First-principles data

According to HISS, a two-dimensional structure of orange HgI2 in I4_1/amd (1-layer-thick film) has a mean electron effective mass of 0.42 m_e. At the N12-SX level, a (111) slab of cubic barium osmium hydride (Ba2OsH6) in Fm-3m (t_film = 4.6 Å) shows a theoretical smallest direct gap of 1.766 eV.